DFT results

We ran rVV10 on a two-dimensional (2D) nanosheet of Hf3S2SeTe3 (R3) (4 layers thick) and found that its electronic density of states near the Fermi level (within about 0.2 eV) is 0.213 states/eV per atom.